Computed values

Task: estimate the DFT-r2SCAN result for CaYIrO₆ (P3̄1c).
Answer: nearest neighbours (Ir–O) 1.90 Å, nearest neighbours (Y–O) 2.24 Å and nearest neighbours (Ca–O) 2.37 Å

Task: estimate the DFT-r2SCAN result for NaBaEuSi3O9 (P212121).
Answer: nearest neighbours (Si–O) 1.59 Å, nearest neighbours (Eu–O) 2.28 Å, nearest neighbours (Na–O) 2.33 Å and nearest neighbours (Ba–O) 2.72 Å

Task: estimate the DFT-r2SCAN result for FeCo₂Ni₅ (Pbam).
Answer: nearest neighbours (Co–Ni) 2.45 Å, nearest neighbours (Ni–Ni) 2.45 Å and nearest neighbours (Fe–Co) 2.47 Å

Q: What does DFT-r2SCAN give for MnMo₂S₄ (C2/m)?
A: The nearest neighbours (Mo–S) is 2.37 Å and the nearest neighbours (Mn–S) is 2.52 Å.

Task: estimate the DFT-r2SCAN result for RaRhF₅ (Immm).
Answer: nearest neighbours (Rh–F) 1.96 Å and nearest neighbours (Ra–F) 2.87 Å

Q: What does r2SCAN+rVV10 give for Ca2MgO2Br2 (I4/mmm)?
A: The nearest neighbours (Mg–O) is 1.97 Å, the nearest neighbours (Ca–O) is 2.47 Å and the nearest neighbours (Mg–Br) is 2.83 Å.

Q: What does DFT-r2SCAN give for Rb₃KZn₂Pb₂ (Pm)?
A: The nearest neighbours (Zn–Pb) is 2.65 Å, the nearest neighbours (K–Zn) is 3.81 Å, the nearest neighbours (Rb–K) is 3.82 Å, the nearest neighbours (Rb–Zn) is 3.82 Å and the nearest neighbours (Rb–Pb) is 3.83 Å.

Q: What does DFT-r2SCAN give for Mg5In4 (I4/mmm)?
A: The nearest neighbours (Mg–In) is 3.09 Å.